Computed values

According to transition-state theory on rev-vdW-DF2//r²SCAN+rVV10, the reaction [C5H7O2]* + HfCp2Me2 → Me* + [C5H7O2]Hf(C5H5)2Me* (HfCp2Me2 = bis(cyclopentadienyl)dimethylhafnium) at a full inhibitor layer of acetylacetone (enol) (bound by Hacac → C5H7O2* + ½ H2; 2.5 per nm²), less one molecule per cell, on bare Ru(0001) (1.57 nm² cell, gas at 10 Pa) (remark: not checked against measurements; from a constrained structure, not a true saddle; with estimated vibrations) has a log10 of the rate constant of the reaction from the adsorbed state in s⁻¹ (250 °C) of 5.4.
At the transition-state theory on rev-vdW-DF2//r²SCAN+rVV10 level, the reaction O-H* + Ru(tmm)(CO)3 → O-Ru(CO)3(tmm·H)* (Ru(tmm)(CO)3 = tricarbonyl(trimethylenemethane)ruthenium) on hydroxylated monoclinic HfO2(-111), with 2.3 terminal OH and 2.3 bridging OH per nm² (1.31 nm² cell, gas at 10 Pa) (remark: this method missed its lab check on sticking probabilities; a lower path may exist; the adsorbed and transition states count from slightly different forms of the surface; the reference surface relaxed to a lower form; the surface rearranged as it relaxed; with estimated vibrations) shows a log10 of the rate constant of the reaction from the adsorbed state in s⁻¹ (250 °C) of -0.1.
According to transition-state theory on rev-vdW-DF2//r²SCAN+rVV10, the reaction RuO4 → RuO3* + O* at a full inhibitor layer of butyltrihydroxysilane (bound by Si(nBu)(OH)3 → SiC4H11O3* + ½ H2; 5.4 per nm²), less one molecule per cell, on bare Cu(111) slab (lateral cell area 1.48 nm², under 10 Pa of gas) (remark: not checked against measurements; from a constrained structure, not a true saddle; the inhibitors move aside, over an unknown barrier; the rate leaves out the wait in a deeper state, so may be far too fast; the reference layer relaxed to a lower form; the top may be a constrained point on the way into the layer; with estimated vibrations) has a log10 of the rate constant of the reaction from the adsorbed state in s⁻¹ (250 °C) of 3.7.
According to transition-state theory on rev-vdW-DF2//r²SCAN+rVV10, the reaction Al(iBu)3 → Al(iBu)2* + iBu* (Al(iBu)3 = triisobutylaluminium) at a full inhibitor layer of aniline (bound by aniline → C6H6N* + ½ H2; 2.6 per nm²) on bare Mo(110) (1.54 nm² cell, gas at 10 Pa) (remark: not checked against measurements; from a constrained structure, not a true saddle; with estimated vibrations) has a log10 of the rate constant of the reaction from the adsorbed state in s⁻¹ (250 °C) of -25.3.
At the transition-state theory on rev-vdW-DF2//r²SCAN+rVV10 level, the reaction Hf(NMe2)4 → C8H23HfN4* + H* (by C-H scission; Hf(NMe2)4 = tetrakis(dimethylamido)hafnium) at a full inhibitor layer of phenylphosphonic acid (bound by PhPO3H2 → PC6H6O3* + ½ H2; 2.0 per nm²) on bare W(110) slab (lateral cell area 1.48 nm², under 10 Pa of gas) (remark: not checked against measurements; an unconfirmed saddle; other bonds change too; the true top may be higher; with estimated vibrations) shows a log10 of the rate constant of the reaction from the adsorbed state in s⁻¹ (250 °C) of 9.5.
At the transition-state theory on HSE06-D3(BJ)//r²SCAN+rVV10 level, the reaction O-H* + Si(NCO)4 → O-Si(NCO)3* + HNCO at a full inhibitor layer of (dimethylamino)trimethylsilane (bound by SiMe3(NMe2) + H* → SiC3H9* + C2H7N; 2.8 per nm²) on amorphous SiO2 with 4.1 OH per nm² (1.45 nm² cell, gas at 10 Pa) (remark: not checked against measurements; one patch of a glass that a learned potential made; the slab has a lower form; with estimated vibrations) shows a log10 of the rate constant of the reaction from the adsorbed state in s⁻¹ (250 °C) of -15.9.
At the transition-state theory on optB88-vdW//r²SCAN+rVV10 level, the reaction Mo(MeCp)(CO)2(NO) → Mo(CO)2(NO)* + MeCp* (Mo(MeCp)(CO)2(NO) = dicarbonyl(methylcyclopentadienyl)(nitrosyl)molybdenum) on amorphous MoO₃ slab with a surface OH density of 4.1 per nm², modeling the native oxide on molybdenum (lateral cell area 1.46 nm², under 10 Pa of gas) (remark: r2SCAN+rVV10 missed its lab check on sticking probabilities; a lower path may exist; a structure isn't fully relaxed; one patch of a glass that a learned potential made; the saddle may be that of another motion; with estimated vibrations) shows a log10 of the rate constant of the reaction from the adsorbed state in s⁻¹ (250 °C) of -9.8.
According to transition-state theory on optB88-vdW//r²SCAN+rVV10, the reaction [C6H6N]* + Mo(CO)6 → [C6H6N]Mo(CO)5* + CO at a full inhibitor layer of aniline (bound by aniline → C6H6N* + ½ H2; 4.5 per nm²) on clean TiN(100) surface (lateral cell area 1.78 nm², under 10 Pa of gas) (remark: not checked against measurements; from a constrained structure, not a true saddle; with estimated vibrations) has a log10 of the rate constant of the reaction from the adsorbed state in s⁻¹ (250 °C) of -39.7.
According to transition-state theory on rev-vdW-DF2//r²SCAN+rVV10, the reaction MoO2(acac)* + H2 → MoHO(OH)(acac)* on a-Ta₂O₅/O-MoO₂(acac)* with 4.7 OH nm⁻², formed via O-H* + MoO₂(acac)2 → O-MoO₂(acac)* + Hacac (lateral cell area 1.27 nm², under 10 Pa of gas) (remark: not checked against measurements; one patch of a glass that a learned potential made; the precursor's own reaction is doubtful; the reference surface relaxed to a lower form; the slab has a lower form; with estimated vibrations) has a log10 of the rate constant of the reaction from the adsorbed state in s⁻¹ (250 °C) of -4.0.
At the transition-state theory on HSE06-D3(BJ)//r²SCAN+rVV10 level, the reaction Si-H* + MoCl5 → Si-Cl* + MoHCl4 on Si(100)-(2×1), with one OH and one H on each dimer, and every OH on the same side of the row (1.18 nm² cell, gas at 10 Pa) (remark: r2SCAN+rVV10 missed its lab check on sticking probabilities; a lower path may exist; a lower, reacted state exists; includes a surface proton's move; with estimated vibrations) shows a log10 of the rate constant of the reaction from the adsorbed state in s⁻¹ (250 °C) of 2.5.